First-principles data

| formula | space group | case | theory | volume [Å^3/atom] |
|---|---|---|---|---|
| CsRbAgBi | P21/m, monoclinic | - | HSE06 | 42.9 |
| Li6PO5I | F-43m, cubic | biaxially strained by +3% in the (001) plane | HSE06 | 11.9 |
| ordered RhIn0.25Al0.75 | P4/mmm, tetragonal | - | r2SCAN | 14.1 |
| Ta2Pd3Pt3 | Pmmm, orthorhombic | - | PBEsol | 15.1 |
| CdTl4P4Se | R3m, rhombohedral | uniaxial [1-100] strain of +3.6% | BEEF-vdW | 30.1 |
| Ta2CoSi2 | P4/mbm, tetragonal | - | PET-OMat-S (machine-learned potential) | 14.2 |
| Be3Zn3S4Te2 | P3m1, trigonal | biaxially strained by -0.75% in the (0001) plane | HSE06 | 19.5 |
| Na2YSbTe4 | P2/m, monoclinic | - | PBEsol | 30.9 |